Computed values

Crystal, System, Functional, Remark, Isotropic hyperfine interaction with the ²⁹Si nucleus [MHz], A_dip(²⁹Si) (A∥ = A_iso + 2A_dip) [MHz]
Si (silicon), "Au_Si-Cᵢ complex, charge 0, spin 3/2, about Cs symmetry, nucleus: Si with 3 Si at 2.38 to 2.39 Å and 1 Au at 2.53 Å, 5.66 Å from the atom with the most spin", hybrid DFT (HSE06), "a state with opposed spins is lower; the ground state is unsure; rough, as it's sensitive to the k-mesh; the isotropic part lacks core polarization", -15.1, -2.65
3C-silicon carbide, "V_Si-Hᵢ complex, 3C polytype, charge 0, spin 3/2, about C3v symmetry, nucleus: Si with 4 C at 1.85 to 1.90 Å, 1.85 Å from the atom with the most spin, mean of 3 alike", PBEsol on HSE06 geometries, a state with opposed spins is lower; not HSE06's ground state; the isotropic part lacks core polarization, 8.39, 0.07
beta-silicon nitride, "C_N-Hᵢ complex, charge -1, spin 1/2, on the N site with 3 Si at a mean 1.74 Å, about Cs symmetry, nucleus: Si with 4 N at 1.70 to 1.73 Å, 3.12 Å from the atom with the most spin", DD-PBE0 on HSE06 geometries, this charge is never the stable one; the isotropic part lacks core polarization, -125, -6.08